1. pristine tungsten (100) surface, one impact of a neutral 15 eV He atom, incident along the normal, on a line that passes 0.81 Å from W at the top and 1.67 Å from W 1.5 Å below the top, slab at 0 K, depths below the host's highest atom, negative above it: r²SCAN molecular dynamics (remark: one trajectory, not a mean) distance between the projectile and the closest atom at time 14.1 fs 1.64 Å, distance between the projectile and the closest atom at time 16.8 fs 2.09 Å, distance between the projectile and the closest atom at time 22.5 fs 1.36 Å, distance between the projectile and the closest atom at time 28.5 fs 1.98 Å, distance between the projectile and the closest atom at time 31.1 fs 2.57 Å, distance between the projectile and the closest atom at time 36.1 fs 3.67 Å
2. pristine platinum (111) surface, one impact of a neutral 14.3 eV Xe atom, incident at 45° from the normal, on a line that passes 1.72 Å from Pt at the top and 1.99 Å from Pt at the top, slab at 0 K, depths below the host's highest atom, negative above it: r²SCAN molecular dynamics (remark: one trajectory, not a mean) distance between the projectile and the closest atom at time 80.5 fs 2.11 Å, distance between the projectile and the closest atom at time 90.9 fs 2.24 Å, distance between the projectile and the closest atom at time 127.8 fs 2.28 Å, distance between the projectile and the closest atom at time 164.5 fs 3.11 Å, distance between the projectile and the closest atom at time 218 fs 3.96 Å, distance between the projectile and the closest atom at time 253.7 fs 4.63 Å
3. bare silicon (100) with p(2×2) dimer buckling, one impact of a neutral 50 eV Ar atom, incident along the normal, aimed at a point 0.1 Å from the highest Si atom, on a line that passes 0.10 Å from Si at the top and 1.82 Å from Si 1.4 Å below the top, slab at 0 K, depths below the host's highest atom, negative above it: r²SCAN molecular dynamics (remark: one trajectory, not a mean) distance between the projectile and the closest atom at time 33.1 fs 2.68 Å, distance between the projectile and the closest atom at time 65.4 fs 2.89 Å, distance between the projectile and the closest atom at time 148.3 fs 3.14 Å, distance between the projectile and the closest atom at time 226.3 fs 3.07 Å, distance between the projectile and the closest atom at time 283.3 fs 3.34 Å, distance between the projectile and the closest atom at time 337.3 fs 4.03 Å